Experiment gives LaAlO3 (perovskite, R-3c) a density of 6.532 g/cm³ (from unit-cell volume). According to r²SCAN, LaAlO3 (C2/c) has a lattice constant a of 10.32 Å, a lattice parameter b of 9.909 Å, a cell parameter along the c axis of 5.810 Å, a density ρ of 4.933 g/cm3, a ⟨d_NN⟩ of 1.872 Å and a ∠(a, c) of the conventional cell of 104.2 deg.

At the MACE-MPA-0 (machine-learned potential) level, zirconium molybdenum nitride (Zr2MoN3) (C2/m, monoclinic) (remark: without LO-TO splitting) shows an ω_max(Γ) of 517 cm^-1.